| crystal | theory | energy per unit interface area [J/m²] |
|---|---|---|
| Nb/AlP (001) Schottky junction | r2SCAN | -0.28 |
| HfRh₃/4H-SiC (0001) Schottky junction | r2SCAN | 0.84 |